Calculated properties

DFT (r2SCAN) predicts that scandium indium nitride (Sc5In2N7) (C2/m) (C2/m-ordered, unlike-pair fraction 33%) has an energy relative to the C2/m order with 38% unlike pairs of -0.106 meV/atom.